First-principles data

- trigonal Ru$_{3}$CuAl$_{2}$ (space group #156), on the lattice of Ag3CuAl2: LDA (VWN) DOS within ~0.2 eV of E$_{F}$ 0.970 states/eV per atom
- NaCuS (space group P-6m2): SG4 single-crystal elastic constant C33 54.49 GPa, single-crystal elastic constant C44 14.16 GPa, Poisson's ratio (Hill) 0.285, v$_{L}$ (polycrystal) 4.857 km s⁻¹, shear sound speed (polycrystalline) 2.664 km s⁻¹, Debye temperature from elastic constants 338.6 K